Simulation summary

CNbSiW [Pmm2], Ga dopant on a Si site, sublattice concentration 1/8
functional: MACE-MPA-0 (machine-learned potential)
ΔE_sub: 0.42 eV

YScAlN3 [P3m1], C substituting for N (next to 3 Al and 3 Sc), 1 in 12
functional: DFT-r2SCAN
remark: doubtful: it includes the strain energy of another functional's geometry
ΔE_sub: 3.75 eV

ordered Si0.5Ge0.5 [P2/m], C dopant on a Ge site (next to 1 Ge and 3 Si), sublattice concentration 1/12
functional: PET-OMat-S (machine-learned potential)
ΔE_sub: 1.80 eV

GST124 [R3m], Mg dopant on a Sb site (site 2 of 2), sublattice concentration 1/8
functional: r2SCAN+rVV10
ΔE_sub: -1.76 eV

aktashite (As4Cu6Hg3S12), P dopant on a S site (site 4 of 4), sublattice concentration 1/12
functional: SevenNet-l3i5+D3(BJ) (machine-learned potential)
ΔE_sub: 0.82 eV

Ga4As3P [P-43m], Si substituting for Ga, 1 in 16
functional: PET-OMat-S (machine-learned potential)
ΔE_sub: 0.87 eV

CoSi2 [R-3m], Fe substituting for Co, under -2.25% of biaxial strain in the (111) plane, 1 in 8
functional: SevenNet-l3i5 (machine-learned potential)
ΔE_sub: 0.04 eV

Se4SnTi [P2/m], As dopant on a Se site (next to 1 Sn and 2 Ti), sublattice concentration 1/16
functional: r2SCAN+D3(BJ)
ΔE_sub: 1.15 eV